r²SCAN run on trigonal Mg11N(10-10) (P-3m1) finished: E_surf = 0.73 J/m^2